{"compound": "Al3Ti2Zn", "system": "slab model of the (100) surface, about 8 Å thick (on the ordered crystal's own axes), with In for the outermost Al", "method": "DFT-PBEsol", "mean NN distance [angstrom]": 2.734, "distance between the outermost atomic planes [angstrom]": 6.671, "separation between a replacement atom and the closest atom in the rest of the thin film [angstrom]": 2.829}
{"compound": "trigonal Cu2Mg3Rh (10-10)", "space_group": "P-3m1, No. 164", "system": "3.8 Å film", "method": "PET-OMAD-S (machine-learned potential)", "surface energy σ [J m⁻²]": 1.25}